DFT results

CoPt4Ni3Si8 in Pm, No. 6, gold at the platinum position (site 1 of 4), 1-in-8 replacement | DFT-HSE06 (remark: doubtful: it includes the strain energy of another functional's geometry) | energy of substitution 2.2 eV
WB in C2/c, No. 15, selenium at the boron position, 1-in-14 replacement | DFT-r2SCAN | energy of substitution 6.5 eV
Pd2In3 in P-3m1, No. 164, rhenium at the palladium position, 1-in-12 replacement | PET-OMat-S (machine-learned potential) | energy of substitution 2.8 eV
IrO2 in Pa-3, Se substituting for O, 1 in 16 | SevenNet-l3i5 (machine-learned potential) | energy of substitution 4.0 eV